Simulation summary

formula & space group & case & theory & electronic DOS in a window of about ±0.4 eV centered on the Fermi energy [states/eV per atom] \\
\hline
LaPt₄Zn₂Al & R3̄m & neutral vacant Pt site (Va_Pt) (4-fold site), 32-atom cell & r2SCAN+SOC & 0.397 \\